Simulation summary

VLi₃S₄ (P-43m, no. 215) / a fit to the RPA's screening (on r²SCAN's bands) / range-separation parameter μ: 1.13 Å⁻¹
triclinic CaSi₂O₅ / a fit to the RPA's screening (on r²SCAN's bands) / range-separation parameter μ: 1.49 Å⁻¹
alpha-Bi₂O₃ (P2₁/c, no. 14) / a fit to the RPA's screening (on r²SCAN's bands) / range-separation parameter μ: 1.30 Å⁻¹
Zr₂HfN₄ (Pnma, no. 62) / a fit to the RPA's screening (on r²SCAN's bands) / range-separation parameter μ: 1.46 Å⁻¹
Sc₃YS₆ (R-3, no. 148) / a fit to the RPA's screening (on r²SCAN's bands) / range-separation parameter μ: 1.27 Å⁻¹